Compound  Symmetry  Case  Functional  Remark  Result  experiment
NaLi2MoF6  R-3  -3% uniaxial strain along [0001]  LC-ωPBE  -  volume 12.1 Å³ per atom  -
Mg2HgZn3O6  P3m1  -  MACE-MPA-0 (machine-learned potential)  -  volume 13.2 Å³ per atom  -
CdHg₄Zn₃S₈  P3m1  -  DFT (LDA)  -  energy of formation -0.53 eV per atom  -
AsSeCl  P3m1  -  DFT (LDA)  -  mean electron mass 0.26 electron masses  -
aluminum tetraoxycarbide (Al₄CO₄)  Cmc2₁  (001) plane strained biaxially by +0.5%  HISS  -  calculated smallest direct gap 5.963 eV  -
HfPd₂  I4/mmm  -  DFT-r2SCAN  -  density 12.87 g/cm³; mean distance to the nearest neighbour 2.788 Å; lattice constant a 3.404 Å; lattice constant c 8.717 Å; mean distance from the Hf site to its 12 nearest neighbours 2.918 Å  a = 3.399, c = 8.658 Å (MoSi2 type)
stannite copper manganese tin selenide  I4̄2m  +2% biaxial strain in (001), no Poisson relaxation  optB88-vdW  -  net moment 0.61 μB per atom  -
Cd₂Mg₅Te₇  R3m  -  DFT-r2SCAN  -  energy of formation -0.92 eV per atom  -
gamma′-tetranickel nitride  -  (001) plane strained biaxially by +1.2%  MS-B86bl  doubtful: the cells may be in different spin or electronic states, so their differences needn't come from the stated change  density of states within about 0.2 eV of the Fermi level 1.407 states/eV per atom; spin polarisation near the Fermi level -55.77 %; largest spin moment on one atom 0.851 μB  -
KRbNaBiF6  F-43m  -  DFT-HSE06  -  volume 18.4 Å³ per atom  -
PbGeSi₄  P3m1  -  DFT-PBEsol  -  energy of formation 0.22 eV per atom  -
V3NbN4  I4/mmm  -  DFT-r2SCAN  -  energy of formation -1.12 eV per atom  -